compound, space group, theory, result
CsRa2Cr2F11, I4/mmm, r2SCAN+U, mean Cr spin magnetic moment including the spin polarization it induces 3 μ_B
La2MnCrO6, P2_1/c, r2SCAN+U, mean Mn spin magnetic moment including the spin polarization it induces 4 μ_B; mean Cr spin magnetic moment including the spin polarization it induces 3 μ_B
FeScO3, P6_3/mmc, r²SCAN, mean Fe spin magnetic moment including the spin polarization it induces 4.69 μ_B
K3Tl3MnBr8, R-3m, r2SCAN+U+rVV10, mean Mn spin magnetic moment including the spin polarization it induces 5 μ_B
Fr2CuCr4O14·2H2O, P-1, r2SCAN+U, mean Cu spin magnetic moment including the spin polarization it induces 1 μ_B
Zr5Co, Cm, r²SCAN, mean Co spin magnetic moment including the spin polarization it induces 0.83 μ_B
FeZnAl2, P4/mmm, r²SCAN, mean Fe spin magnetic moment including the spin polarization it induces 0.94 μ_B
CrNiP, P-62m, r²SCAN, mean Cr spin magnetic moment including the spin polarization it induces 3.03 μ_B
K2NiP2O6, R-3m, r2SCAN+U, mean Ni spin magnetic moment including the spin polarization it induces 2 μ_B
Gd3CdAlS7, P63, r²SCAN, mean Gd spin magnetic moment including the spin polarization it induces 7 μ_B
Ba4Mn2O7, Cmce, r2SCAN+U, mean Mn spin magnetic moment including the spin polarization it induces 4 μ_B
PbNiOsO6, P312, r²SCAN, mean Ni spin magnetic moment including the spin polarization it induces 1.99 μ_B
Sc2Co, I4/mcm, r²SCAN, mean Co spin magnetic moment including the spin polarization it induces 1.57 μ_B
CuMg2IrO6, P2_1/c, r²SCAN, mean Cu spin magnetic moment including the spin polarization it induces 0.57 μ_B; mean Ir spin magnetic moment including the spin polarization it induces 2.39 μ_B
Mn(PF6)2, P-1, r2SCAN+U+rVV10, mean Mn spin magnetic moment including the spin polarization it induces 5 μ_B
Gd2TeSe2, Immm, r2SCAN+rVV10, mean Gd spin magnetic moment including the spin polarization it induces 7 μ_B
Eu3InO, Pm-3m, r2SCAN+U, mean Eu spin magnetic moment including the spin polarization it induces 7.32 μ_B
ZnNi2O4, I4_1/amd, r2SCAN+U, mean Ni spin magnetic moment including the spin polarization it induces 1 μ_B
Na2CrH5, Pnma, r²SCAN, mean Cr spin magnetic moment including the spin polarization it induces 2.98 μ_B
TlCu2SnCl8, P-1, r2SCAN+U+rVV10, mean Cu spin magnetic moment including the spin polarization it induces 0.50 μ_B
CaCrO(PO4), C2/c, r2SCAN+U, mean Cr spin magnetic moment including the spin polarization it induces 3 μ_B
MoO(PO4), P4/n, r2SCAN+U+rVV10, mean Mo spin magnetic moment including the spin polarization it induces 1 μ_B
Ba3Rh2HfO9, P-3m1, r²SCAN, mean Rh spin magnetic moment including the spin polarization it induces 1 μ_B
BaPd2F11, I4/mcm, r²SCAN, mean Pd spin magnetic moment including the spin polarization it induces 0.49 μ_B